[PBE] HfSiC2 (space group No. 156), +3% biaxial strain in the (0001) plane, other dimensions held: mean biaxial stress (tension positive) = 10.06 GPa
[PBEsol] MoZrLi2O4 (space group No. 187), +3% biaxial strain in the (0001) plane, other dimensions held (remark: doubtful): mean biaxial stress (tension positive) = 9.936 GPa